Computed values

PET-MAD (a learned potential) predicts that Si migration along the Si²⁺–O–Si³⁺ path at the Si(001)/SiO₂ interface (model A, across 18, Si–O–Si bond angle 144°) under +0.7% strain has a final-state energy relative to the initial state of the hop of 0.236 eV and a migration energy barrier of 0.66 eV.

PET-MAD (a learned potential, grain ang: 18, relaxed ang: 14) predicts that a Σ27(552) grain boundary in Mo with its roomy atom taken out and S for its tight atom has a segregation energy per defect of -1.62 eV and a grain-boundary free volume of 0.928 Å.

PET-MAD (a learned potential) predicts that Ru GB (101̄3) with interstitial impurities (S at site 1, C at site 3) has a segregation energy per defect of -0.615 eV and a grain-boundary free volume of 0.830 Å.

the mean of r2SCAN and BEEF-vdW predicts that oxygen on a monolayer of Ni on Pt(111) at -4% strain has an E_ads(O) at 1/4 ML of -2.75 eV, a differential O chemisorption energy (1/4 → 1/2 ML) of -2.11 eV, a differential E_ad of O (θ from 1/2 to 1 ML) of -0.933 eV, a ν(O–surface) at 1/4 ML coverage of 443 cm⁻¹ and a ΔE_swap of the top two layers with O adsorbed of 0.58 eV atom⁻¹.

PET-MAD (a learned potential, grain ang: 16, relaxed ang: 12) gives a Σ7 twist (0001) grain boundary in Ru with O in hole 1 and S for its roomy atom a segregation energy per defect of -1.32 eV, an interfacial energy of the grain boundary of 0.145 J/m^2 and a grain-boundary free volume of 0.475 Å.

LDA (SIESTA, unrelaxed, minimal basis) predicts that a (101̄1) grain boundary in ruthenium doped interstitially with oxygen at position 2 has a resistance-area product of 0.455 fΩ m².

r2SCAN (VASP, relaxed) predicts that the Ga-on-Si defect in atomic layer 3 (site 1, next to 4 Si atoms) of the Si/amorphous Zr₀.₅₀Si₀.₅₀ junction, sample 3 has a segregation energy E_seg from the bulk of -0.544 eV, an electron Schottky barrier shift Δφ_Bn of 0.502 eV and a dopant-induced volume change of -0.272 Å^3.

PET-MAD (a learned potential) gives H hopping along Si⁰-Si²⁺-O at a Si(001)/SiO2 interface, model A (entry 20: Si-Si 2.36 Å, Si-O-Si 139°) with charge +1 a final-state energy relative to the initial state of the hop of -0.0297 eV and a migration energy barrier of 1.62 eV.

r2SCAN (VASP, unrelaxed) predicts that B_i in the a-Ti₀.₅₀Si₀.₅₀ layer of a contact to Si (site 3, coordination 1 Ti + 2 Si, sample 6) has a segregation energy E_seg from the bulk of 0.111 eV and an electron Schottky barrier shift Δφ_Bn of 0.0485 eV.

PET-MAD (a learned potential) gives an atom of gallium jumping across site 2 along the 125° Si(III)–O–Si(IV) linkage at the interface of silicon (001) with SiO₂ (model B, applied strain +4.0%) a form. energy w.r.t. the atom in c-Si of 2.05 eV and a final-state energy relative to the initial state of the hop of -0.242 eV.

r2SCAN (VASP, relaxed, force limit: 0.01, spin orbit: False) gives substitutional Sn on Si site 1 (4 Si neighbors) in the film of the amorphous Ti₀.₃₃Si₀.₆₇/Si contact (sample 3) a segregation energy E_seg from the bulk of -0.338 eV, an electron Schottky barrier shift Δφ_Bn of 0.0318 eV and a dopant-induced volume change of 8.28 Å^3.

r2SCAN (our DFT code) predicts that oxygen on Rh(111) has an E_ads(O) at 1/4 ML of -1.96 eV, a differential O chemisorption energy (1/4 → 1/2 ML) of -1.56 eV, a differential E_ad of O (θ from 1/2 to 1 ML) of -0.744 eV, a Δφ(θ = 1/4 ML) of 0.70 eV and a ν(O–surface) at 1/4 ML coverage of 483 cm⁻¹.

PET-MAD (a learned potential) predicts that Tl migration along O–Si⁴⁺–O at the Si(001)/SiO₂ interface (model A, site 9, Si–O–Si angles 134° and 138°) has a final-state energy relative to the initial state of the hop of 6.83 eV and a migration energy barrier of 7.27 eV.

r2SCAN (our DFT code, free layers: 2, layers: 4) predicts that oxygen on the (111) face of iridium has an E_ads(O) at 1/4 ML of -1.82 eV, a differential O chemisorption energy (1/4 → 1/2 ML) of -1.50 eV, a differential E_ad of O (θ from 1/2 to 1 ML) of -0.577 eV and a Δφ(θ = 1/4 ML) of 0.08 eV.

r2SCAN (our DFT code) predicts that oxygen on -3.5%-strained Re_ML/Ir/Pd(111) (remark: may be unconverged) has a Δφ(θ = 1/4 ML) of 0.01 eV.

PET-MAD (a learned potential) gives B hopping along Si⁰-Si³⁺-NH(for O) at a Si(110)/SiO2 interface, model E (entry 1: Si-Si 2.34 Å, Si-O-Si 115°) at -3.0% strain with charge +1 a final-state energy relative to the initial state of the hop of -0.545 eV and a migration energy barrier of 0.853 eV.

the mean of r2SCAN and BEEF-vdW predicts that oxygen on the (111) face of silver subjected to -1% strain has an E_ads(O) at 1/4 ML of -0.293 eV, a Δφ(θ = 1/4 ML) of 1.25 eV and a ΔE_swap of the top two layers with O adsorbed of 0.00 eV atom⁻¹.

HSE06 + SOC gives wide sample 2 of the Si₀.₅Ge₀.₅/amorphous Ti₀.₅₀(Si,Ge)0.50 junction with Ge replaced by S at site 7 of atomic plane 1 (neighbour shell of 3 Ti, 1 Ge and 2 Si) a segregation energy E_seg from the bulk of -2.20 eV and an electron Schottky barrier shift Δφ_Bn of -0.0174 eV.

PET-MAD (a learned potential) gives the Ru (101̄5) grain boundary an interfacial energy of the grain boundary of 1.65 J/m^2 and a grain-boundary free volume of 0.211 Å.

r2SCAN (VASP, relaxed, arrangements: 3, spin orbit: False, test path: True) gives Ga migration along Ge–O–Si⁴⁺ (Ge replacing Si³⁺) at the Si(110)/SiO₂ interface under +1.0% strain (model A, across bridge 1, Si–O–Si angle 125°) a final-state energy relative to the initial state of the hop of 1.23 eV and a migration energy barrier of 1.26 eV.

r2SCAN (VASP, relaxed) predicts that the antimony dopant replacing silicon at film site 4, next to 7 Ti and 3 Si atoms, in sample 3 of an amorphous Ti₀.₅₀Si₀.₅₀ contact to silicon has a segregation energy E_seg from the bulk of 0.621 eV, an electron Schottky barrier shift Δφ_Bn of 0.00672 eV and a dopant-induced volume change of 8.54 Å^3.

HSE06 gives Xe hopping along O-Si⁴⁺-O at a Si(001)/SiO2 interface, model B (around 21: Si-O-Si 150° and 141°) a final-state energy relative to the initial state of the hop of -0.932 eV and a migration energy barrier of 5.32 eV.

PET-MAD (a learned potential) predicts that oxygen on the (111) face of aluminum subjected to +0.8% strain has an E_ads(O) at 1/4 ML of -5.42 eV, a differential O chemisorption energy (1/4 → 1/2 ML) of -5.73 eV, a differential E_ad of O (θ from 1/2 to 1 ML) of -6.13 eV and a ν(O–surface) at 1/4 ML coverage of 387 cm⁻¹.

r2SCAN (our DFT code, on a learned potential's structure, coarse mesh) gives a (112̄4) grain boundary in ruthenium doped interstitially with carbon at position 2 a segregation energy per defect of -1.26 eV.